Simulation summary

Task: estimate the PBE result for trigonal PbSi3C4 [P3m1, trigonal] (-0.75% uniaxial strain along [11-20]) (remark: without LO-TO splitting).
Answer: highest optical phonon frequency at Γ 881 cm-1